formula	space group	case	method	remark	work function [eV]
Al12Cr	-	(001)-oriented slab, approximately 8 Å thick, with Ga on the outermost Al sites	r2SCAN	doubtful	4.25
Zn5Mn2	-	(001)-oriented slab, thickness ≈ 10 Å, indexed as {11-23} in the underlying hexagonal cell	r2SCAN	not the ground state; doubtful	3.88
CsCl-type LaAg	Pm-3m	(110) surface, 15.9 Å film	r²SCAN+SOC	-	2.86
(001) VTiGe surface	#139	13.8 Å slab	optB88-vdW	-	3.71
(100) Zn4LaMg2 surface	#139	3.5 Å slab	optB88-vdW	-	3.09
PtCoSe4	-	Se_Co (q = 0) in a sheet, 36-atom supercell	rev-vdW-DF2	-	5.54
Mn2Fe5Co	P-6m2	(11-20) surface, 4.9 Å film	r2SCAN	doubtful	3.89
(010) MoTi surface	#59	8.9 Å slab	PBEsol	-	4.51
BaCoRhGe2	I-4m2	(100) surface, 4.1 Å film	optPBE-vdW	-	4.46
(110) IrSr2 surface	#225	10.1 Å slab	r2SCAN	-	2.90
(001) Zr2Sc2N3 surface	#12	5.4 Å slab	PBEsol	-	3.47
(100) ScLa2Te2S2 surface	#139	4.8 Å slab	r²SCAN+D3(BJ)-ATM	-	3.31
(110) half-Heusler RhHfAs surface	-	12.7 Å slab	LDA	-	4.25
(100) NiMnP surface	#129	8.4 Å slab	r²SCAN+rVV10	-	4.67
Ni7Co2	-	(11-20)-oriented slab, film thickness ~8 Å, {211}-oriented with respect to the parent cubic axes, Fe in place of the outermost Ni	HSE06	-	4.06
ThSe	-	(110)-oriented slab, slab thickness of about 10 Å	HSE06	-	2.25
MoNi2	-	(001) film, about 11 Å thick, with Pt for the outermost Ni	r2SCAN	-	4.67
ordered ZrS0.5Se0.5Te	#6	nanosheet, 4-layer slab	r²SCAN+D3(BJ)	-	4.97
(110) AlCuIrNb surface	#216	8.7 Å slab	r2SCAN	-	4.55
(100) Al3CuRu2 surface	#129	8.5 Å slab	r²SCAN+SOC	-	4.89
(100) Zr4N5 surface	#87	14.4 Å slab	MS0	-	2.14
Y3Pd3Ag2	P63/mcm	(10-11) surface, 8.8 Å film	HSE06	-	3.47
VMo3	-	(010) film, about 9 Å thick ({110} on the underlying cubic axes), with Ta for the outermost V	PBEsol	-	4.77
(11-20) Zn7AuPt2 surface	#156	8.5 Å slab	PBEsol	-	4.68
GaAl2PAs2	Immm	(001) surface, 22.7 Å film	r²SCAN+D3(BJ)	-	4.75
(010) Co2FeB surface	#62	6.5 Å slab	HSE06	doubtful	4.02
(100) MnTiSb surface	#129	6.1 Å slab	r2SCAN	doubtful	4.08
VS	P-6m2	(11-20) surface, 7.8 Å film	r2SCAN	doubtful	3.93
(100) MoP2 surface	#36	4.7 Å slab	HISS	-	4.34
Zr2TiN	P63/mmc	(11-20) surface, 6.3 Å film	r²SCAN+D3(BJ)-ATM+SOC	-	3.02
Pt2Nb	-	(110)-oriented slab, approximately 10 Å thick, with Ti on the outermost Nb sites	GAM	-	4.55
Sn2Al3RhSc3	-	(10-10)-oriented slab, around 12 Å in thickness, indices relative to the ordered structure's axes, outermost Sc exchanged for Lu	r2SCAN	-	3.53